DFT results

| Compound | Space group | System | Theory | net spin magnetization integrated over the cell [Bohr magnetons] | Largest single-site spin moment (m_max) [Bohr magnetons] |
|---|---|---|---|---|---|
| wolframite-type InVO4 | P2/c | As_O defect (2-fold site), 1 of 16 replaced | DFT (r2SCAN) | 1 | 0.799 |